DFT results

## Sb3GaSe4Te2 (space group Cm)
SevenNet-l3i5 (machine-learned potential) results
remark: doubtful: it includes the strain energy of another functional's geometry
heat of formation: -0.2 eV/atom